First-principles data

α-NaOH
functional: r2SCAN+rVV10, averaged at 300 K
avg. mh*: 2.15 m_e

LiBrO3·H2O (space group P1), wavelength: 532
functional: crystal optics for second-harmonic generation (r2SCAN's bands, shifted to HSE06's gap)
birefringence value (Δn) at λ = 532 nm: 0.122
min. phase-matched λ2ω: 258 nm

CsAs (space group P63/mmc)
functional: DFT (r2SCAN)
magnetic moment per atom: 0.00 Bohr magnetons per atom

Li2Rh2PdZn (space group P-6m2)
functional: DFT-PBEsol
ρ(300 K): 9.7 μΩ-cm

LiPbLaCl6 (space group P3)
functional: r2SCAN, of the electrons alone, at long wavelengths
optical birefringence: 0.041
refractive index: 2.007

ordered Sn0.5Ge0.5P2 (space group Pnma), temperature: 300, bands: hse06, carriers: holes, doping: 19
functional: phonons at Γ and the response to a field (r2SCAN+rVV10)
εs (AMSET input): 10.5
polar phonon effective energy ħω_eff: 33 meV

demicheleite-(I) (BiSI)
functional: r2SCAN+rVV10
static dielectric constant ε0: 38.7

Li2PtH3 (space group Immm)
functional: anisotropic Eliashberg theory in r2SCAN
anisotropic Eliashberg Tc (r2SCAN): 0.3 K

hexagonal BaTiSe3
functional: DFT (r2SCAN)
E_f: -1.75 eV atom⁻¹

Sr4OI6 (space group P63mc)
functional: r2SCAN+rVV10
theoretical density: 4.90 g/cm^3
E_hull (compound itself excluded from the hull): -27 meV atom⁻¹
cohesive energy Ec: 3.95 eV atom⁻¹
measured: density = 4.94 g/cm³ (hexagonal, X-ray density)

Zn2(NH2)Br3 (space group Pc)
functional: r2SCAN+rVV10
E_f: -0.79 eV atom⁻¹

Ga2GeS5 (space group Imm2)
functional: DFT (r2SCAN)
lowest principal piezoelectric d coefficient (E ∥ polar axis): -0.3 pC/N
k²_max (thickness-shear mode): 1.9 %
largest transverse piezoelectric stress coefficient e31,f of a film clamped in plane: 0.19 C/m²
maximum piezoelectric energy-harvesting FOM (e31,f)²/(ε_0ε_r): 0.5 GPa

Pt4Be3 (space group I4/mmm)
functional: phonons alone in r2SCAN, at 300 K
electron mean free path λ at room temperature (r2SCAN): 20.5 nm

AlSi7O5N7 (space group P1)
functional: DFT (r2SCAN)
cell volume per atom: 12.0 A^3/atom

ScAsP4 (space group P21/m)
functional: DFT (r2SCAN)
magnetic moment per atom: 0.00 Bohr magnetons per atom

BaAg (space group Cmcm)
functional: DFT-PBEsol
phonon contribution to the resistivity at room temperature along the best-conducting axis: 17.68 μΩ-cm
ρ_max/ρ_min over crystal directions: 2.12
Ziman resistivity ρe-ph at T = 77 K: 5.68 μΩ-cm
temperature coefficient of the phonon-limited resistivity at room temperature: 0.34 % per K
Drude scattering time τ at room temperature: 13.6 fs
unscreened plasma energy ħω_p calculated with the PBEsol functional: 3.81 eV

NaAlTi3O8 (space group Cm)
functional: hybrid DFT (HSE06)
calculated smallest direct gap: 4.44 eV

TlAg5CdSe4 (space group Cm)
functional: r2SCAN, of the electrons alone
optical birefringence: 0.204
refractive index: 3.389

H5O2F (space group P21212)
functional: DFT (r2SCAN)
E_f: -1.18 eV atom⁻¹

LiRhIn2 (space group Fm-3m)
functional: r2SCAN+rVV10
cell volume per atom: 16.7 A^3/atom

VO(OH)2 (space group Ima2)
functional: r2SCAN+rVV10
maximum magnetic moment on an individual atom: 0.69 μB
magnetic polarization J: 0.00 T
energy change from FM to the most stable non-FM ordering: -10 meV per magnetic atom

Cs2NaSbS4 (space group I-42m)
functional: r2SCAN+rVV10
lowest Γ-point optical vibrational wavenumber: 41 1/cm
highest Γ-point phonon frequency including LO–TO splitting: 385 1/cm
average polar-mode frequency ⟨ω⟩: 73 1/cm

SrGd2B2N4 (space group Immm)
functional: DFT (r2SCAN)
magnetic moment per atom: 0.00 Bohr magnetons per atom

K2CdSnS4 (space group C2)
functional: DFT (r2SCAN)
E_f: -1.02 eV atom⁻¹